Task: estimate the AM05 result for a neutral oxygen vacancy defect (v_O) (6-fold site) in Mg₆AlO₈ (Fm3̄m, cubic) (cell size N_atoms = 60).
Answer: density of states N(E) averaged over approximately EF ± 0.4 eV 0.515 states/eV per atom

Q: What does DFT-LDA give for a nitrogen dopant on a carbon site (N_C) (site 1 of 2) in Hf₄AlC₃ (P6₃/mmc, hexagonal) (N doping level: 16.7%)?
A: The density of states N(E) averaged over approximately EF ± 0.4 eV is 0.295 states/eV per atom.

Task: estimate the DFT (PBEsol) result for Mg2LaPd (Cmcm).
Answer: density of states N(E) averaged over approximately EF ± 0.4 eV 0.579 states/eV per atom

Q: What does optB88-vdW give for a palladium dopant on a hafnium site (Pd_Hf) in B1 HfC (1 in every 16 substituted)?
A: The density of states N(E) averaged over approximately EF ± 0.4 eV is 0.164 states/eV per atom.